| Compound | Space group | Theory | ε(0) |
|---|---|---|---|
| YBiV2O8 | I-4m2 | r²SCAN | 22.4 |